Calculated properties

- 2H-MoSe2 (P63/mmc): GGA-PBEsol ε∞ 13.4; vs experiment: electronic permittivity = 17.1 (2H, in the basal plane, infrared reflectivity)
- TiBe12 (I4/mmm): BLYP bulk modulus B0 123 GPa; vs experiment: bulk modulus = 123 GPa